DFT results

When the 2nd intermediate of Si-O scission in SiO₂ wet etching (etchant NH₃, water solvent, cluster model Si(OSiH₃)(OH)₂-OSiH₃) (3 further explicit waters, etchant at 1 mol/L, associative path; at this point: adduct) is calculated with B3LYP-D4/C-PCM, the length of the Si–O bond to the leaving group is 1.727 Å, the new-bond length d(Si–N) is 1.967 Å and the angle of the new bond relative to the bond to the leaving group is 90 deg.
When the second intermediate in the aqueous cleavage of the Si-O bond of Si(OSiH3)2F-OSiH3 (a cluster model of SiO2) by H2O2 (keeping its O-O bond) (3 further explicit waters, etchant at 1 mol/L, associative path; at this point: adduct) is calculated with B3LYP-D4/C-PCM, the length of the Si–O bond to the leaving group is 1.860 Å.
We ran B3LYP-D4/C-PCM on the second transition state in the aqueous cleavage of the Si-O bond of SiF2-O in the ring SiF2O(SiH2O)4 (a cluster model of SiO2) by OH⁻ (3 further explicit waters, etchant at 1 mol/L, associative path; at this point: Si-O breaks) and found that its length of the Si–O bond to the leaving group is 2.747 Å and its modulus of the imaginary frequency ω_i is 73 cm-1.
When the second intermediate in the aqueous cleavage of the Si-O bond of Si(OH)-O at a corner of the cage Si4O6, whose other corners bear H (a cluster model of SiO2) by water (3 further explicit waters, in pure water, associative path; at this point: adduct) is calculated with B3LYP-D4/C-PCM, the length of the Si–O bond to the leaving group is 1.799 Å.
We ran B3LYP-D4/C-PCM on the first intermediate in the aqueous cleavage of the Si-O bond of Si(OH)F2-OSiH3 (a cluster model of SiO2) by F⁻ (3 further explicit waters, etchant at 1 mol/L, associative path; at this point: adduct) and found that its length of the Si–O bond to the leaving group is 1.681 Å.
We ran B3LYP-D4/C-PCM on the first transition state in the aqueous cleavage of the Si-O bond of Si(CH3)2(OH)-OSiH3 (a cluster model of a low-k organosilicate) by water (3 further explicit waters, in pure water, associative path; at this point: Si-O forms and 2 H transfers) and found that its length of the Si–O bond to the leaving group is 1.831 Å, its modulus of the imaginary frequency ω_i is 718 cm-1, its Si-O distance (forming bond) is 1.874 Å and its angle between the forming bond and the leaving-group bond is 174 deg.
We ran B3LYP-D4/C-PCM on the intermediate in the aqueous cleavage of the Si-O bond of Si(OSiH3)2(OH)-OSiH3 (a cluster model of SiO2) by OH⁻ (3 further explicit waters, etchant at 1 mol/L, associative path; at this point: adduct) and found that its length of the Si–O bond to the leaving group is 1.794 Å.
When the second transition state in the aqueous cleavage of the Si-O bond of Si(OH)F2-OSiH3 (a cluster model of SiO2) by acetic acid (3 further explicit waters, etchant at 1 mol/L, associative path; at this point: Si-O breaks and 2 H transfers) is calculated with B3LYP-D4/C-PCM, the length of the Si–O bond to the leaving group is 2.316 Å and the modulus of the imaginary frequency ω_i is 112 cm-1.
We ran B3LYP-D4/C-PCM on the third transition state in the aqueous cleavage of the Si-O bond of Si(OH)2-O in the ring Si(OH)2O(SiH2O)3 (a cluster model of SiO2) by water (helped by H3PO4) (3 further explicit waters, etchant at 1 mol/L, associative path; at this point: Si-O breaks) and found that its length of the Si–O bond to the leaving group is 2.166 Å and its modulus of the imaginary frequency ω_i is 101 cm-1.
When the second intermediate in the aqueous cleavage of the Si-O bond of SiF3-OSiH3 (a cluster model of SiO2) by HF2⁻ with NH4⁺ (3 further explicit waters, etchant at 1 mol/L, its parts already together, associative path; at this point: adduct) is calculated with B3LYP-D4/C-PCM, the length of the Si–O bond to the leaving group is 1.886 Å.
We ran B3LYP-D4/C-PCM on the second intermediate in the aqueous cleavage of the Si-O bond of Si(OPO(OH)2)(OSiH3)2-OSiH3 (a cluster model of SiO2) by HF (3 further explicit waters, etchant at 1 mol/L, associative path; at this point: adduct) and found that its length of the Si–O bond to the leaving group is 1.882 Å, its new-bond length d(Si–F) is 1.721 Å and its angle of the new bond relative to the bond to the leaving group is 177 deg.
When the first transition state in the aqueous cleavage of the Si-O bond of Si(NH2)2(OH)-OSiH3 (a cluster model of silicon oxynitride) by H3PO4 (3 further explicit waters, etchant at 1 mol/L, associative path; at this point: Si-O forms and 3 H transfers) is calculated with B3LYP-D4/C-PCM, the length of the Si–O bond to the leaving group is 1.650 Å, the modulus of the imaginary frequency ω_i is 667 cm-1, the Si-O distance (forming bond) is 1.960 Å and the angle between the forming bond and the leaving-group bond is 89 deg.
When the second transition state in the aqueous cleavage of the Si-O bond of SiF3-OSi(CH3)3 (a cluster model of a silylated oxide or low-k film) by HF with H3O⁺ (3 further explicit waters, etchant at 1 mol/L, its parts already together, associative path; at this point: H transfer) is calculated with B3LYP-D4/C-PCM, the length of the Si–O bond to the leaving group is 1.709 Å and the modulus of the imaginary frequency ω_i is 334 cm-1.
We ran B3LYP-D4/C-PCM on the reaction intermediate for Si–O bond cleavage by F⁻ in Si(OH)₂F-OSi(OH)₃ (SiO₂ cluster model) in aqueous solution (3 further explicit waters, etchant at 1 mol/L, associative path; at this point: adduct) and found that its length of the Si–O bond to the leaving group is 1.650 Å.
When the second transition state in the aqueous cleavage of the Si-O bond of Si(OH)F2-OSiH3 (a cluster model of SiO2) by HF with acetic acid (3 further explicit waters, etchant at 1 mol/L, its parts already together, associative path; at this point: H transfer) is calculated with B3LYP-D4/C-PCM, the length of the Si–O bond to the leaving group is 1.841 Å and the modulus of the imaginary frequency ω_i is 560 cm-1.
We ran B3LYP-D4/C-PCM on the intermediate in the aqueous cleavage of the Si-O bond of Si(CH3)2(OH)-OSiH3 (a cluster model of a low-k organosilicate) by OH⁻ (3 further explicit waters, etchant at 1 mol/L, associative path; at this point: adduct) and found that its length of the Si–O bond to the leaving group is 1.916 Å.
When the second transition state in the aqueous cleavage of the Si-O bond of SiF3-OSiH3 (a cluster model of SiO2) by H2SO4 (3 further explicit waters, etchant at 1 mol/L, its parts already together, associative path; at this point: H transfer) is calculated with B3LYP-D4/C-PCM, the length of the Si–O bond to the leaving group is 1.814 Å and the modulus of the imaginary frequency ω_i is 225 cm-1.
We ran B3LYP-D4/C-PCM on the first saddle point on the reaction path for Si–O bond rupture by HCl in water-solvated Si(OSiH₃)F₂-OSiH₃ (cluster model for SiO₂) (3 further explicit waters, etchant at 1 mol/L, its parts already together, associative path; at this point: Si-O forms) and found that its length of the Si–O bond to the leaving group is 1.623 Å, its modulus of the imaginary frequency ω_i is 161 cm-1, its Si-O distance (forming bond) is 2.287 Å and its angle between the forming bond and the leaving-group bond is 85 deg.
When the third transition state in the aqueous cleavage of the Si-O bond of Si(OSiH3)(OH)2-OSiH3 (a cluster model of SiO2) by water (helped by HF) (3 further explicit waters, etchant at 1 mol/L, associative path; at this point: Si-O breaks) is calculated with B3LYP-D4/C-PCM, the length of the Si–O bond to the leaving group is 2.276 Å and the modulus of the imaginary frequency ω_i is 142 cm-1.
When the second transition state in the aqueous cleavage of the Si-O bond of Si(OH)2F-OSiH3 (a cluster model of SiO2) by HF2⁻ (3 further explicit waters, etchant at 1 mol/L, associative path; at this point: Si-O breaks and H transfer) is calculated with B3LYP-D4/C-PCM, the length of the Si–O bond to the leaving group is 2.142 Å and the modulus of the imaginary frequency ω_i is 126 cm-1.
When the first intermediate in the aqueous cleavage of the Si-O bond of Si(NH2)2(OH)-OSiH3 (a cluster model of silicon oxynitride) by water (3 further explicit waters, in pure water, associative path; at this point: adduct) is calculated with B3LYP-D4/C-PCM, the length of the Si–O bond to the leaving group is 1.735 Å.
We ran B3LYP-D4/C-PCM on the third transition state in the aqueous cleavage of the Si-O bond of SiF3-OSiF3 (a cluster model of SiO2) by F⁻ (3 further explicit waters, etchant at 1 mol/L, associative path; at this point: Si-O breaks and 3 H transfers) and found that its length of the Si–O bond to the leaving group is 2.036 Å and its modulus of the imaginary frequency ω_i is 224 cm-1.
When the gas-phase reaction Si(OCH3)3(CH2CH2CH3) + C6H5OH → Si(OCH3)2(OC6H5)(CH2CH2CH3) + CH3OH (second reactant: a molecular model of a phenolic hydroxyl; surface modeled: an oxidised carbon mask, or a resist) is calculated with ωB97X-D3(BJ), the r(Si–O) for the bond formed in the first product is 1.66 Å, the MBO of the newly formed Si–O bond in product 1 is 1.07, the partial atomic charge (Hirshfeld) on Si in product 1 is 0.52 e, the new H–O bond length in the second product is 0.96 Å and the MBO of the newly formed H–O bond in product 2 is 0.98.
When the gas-phase protolysis SiH2Cl2 + HCOOH → SiH2ClOCHO + HCl is calculated with ωB97X-D3(BJ), the r(Si–O) for the bond formed in the first product is 1.69 Å, the MBO of the newly formed Si–O bond in product 1 is 1.07, the partial atomic charge (Hirshfeld) on Si in product 1 is 0.41 e, the new H–Cl bond length in the second product is 1.28 Å and the MBO of the newly formed H–Cl bond in product 2 is 0.99.
When the third intermediate in the aqueous cleavage of the Si-O bond of SiF3-OSi(OH)3 (a cluster model of SiO2) by HF2⁻ (3 further explicit waters, etchant at 1 mol/L, associative path; at this point: adduct) is calculated with B3LYP-D4/C-PCM, the length of the Si–O bond to the leaving group is 1.925 Å.
When the intermediate in the aqueous cleavage of the Si-O bond of Si(OH)2(O⁻)-OSiH3 (a cluster model of SiO2 in an alkali) by HF (3 further explicit waters, etchant at 1 mol/L, associative path; at this point: adduct) is calculated with B3LYP-D4/C-PCM, the length of the Si–O bond to the leaving group is 1.740 Å, the new-bond length d(Si–F) is 1.765 Å and the angle of the new bond relative to the bond to the leaving group is 180 deg.
We ran B3LYP-D4/C-PCM on the 1st TS for Si-O cleavage with HF₂⁻(aq) as the etching species and the Si(OH)₃-OSi(OH)F₂ cluster standing in for SiO₂ (3 further explicit waters, etchant at 1 mol/L, associative path; at this point: Si-F forms) and found that its length of the Si–O bond to the leaving group is 1.681 Å, its modulus of the imaginary frequency ω_i is 144 cm-1, its Si-F distance (forming bond) is 2.182 Å and its angle between the forming bond and the leaving-group bond is 175 deg.
We ran B3LYP-D4/C-PCM on the second intermediate in the aqueous cleavage of the Si-O bond of Si(OH)F2-OSiH3 (a cluster model of SiO2) by NH2OH (by its O) (3 further explicit waters, etchant at 1 mol/L, associative path; at this point: adduct) and found that its length of the Si–O bond to the leaving group is 1.720 Å.
When the second intermediate in the aqueous cleavage of the Si-O bond of Si(OSiH3)F2-OSiH3 (a cluster model of SiO2) by two HF (3 further explicit waters, etchant at 1 mol/L, its parts already together, associative path; at this point: adduct) is calculated with B3LYP-D4/C-PCM, the length of the Si–O bond to the leaving group is 1.853 Å.
We ran B3LYP-D4/C-PCM on the second transition state in the aqueous cleavage of the Si-O bond of SiF3-OSiH3 (a cluster model of SiO2) by HF with HCl (3 further explicit waters, etchant at 1 mol/L, its parts already together, associative path; at this point: H transfer) and found that its length of the Si–O bond to the leaving group is 1.711 Å and its modulus of the imaginary frequency ω_i is 606 cm-1.
We ran B3LYP-D4/C-PCM on the second intermediate in the aqueous cleavage of the Si-O bond of Si(OH)2F-OSiH3 (a cluster model of SiO2) by acetic acid (3 further explicit waters, etchant at 1 mol/L, associative path; at this point: adduct) and found that its length of the Si–O bond to the leaving group is 1.853 Å.
When the fourth transition state in the aqueous cleavage of the Si-O bond of Si(OSiH3)(OH)2-OSiH3 (a cluster model of SiO2) by HF with HCl (3 further explicit waters, etchant at 1 mol/L, its parts already together, associative path; at this point: Si-O breaks) is calculated with B3LYP-D4/C-PCM, the length of the Si–O bond to the leaving group is 2.234 Å and the modulus of the imaginary frequency ω_i is 131 cm-1.